hybrid DFT (HSE06) predicts that monoclinic CaNiCo2O6 [Cm, #8] (temperature: 300) has a κL,c (300 K, BTE, HSE06) of 14.57 W/m-K.